Calculated properties

* As3BiCa4Sr12Te10 [R-3m]: r²SCAN+rVV10 net magnetic moment 0.00 μB/atom
* uranium tungsten nitride (UW23N48) [C222]: r²SCANh net magnetic moment 0.00 μB/atom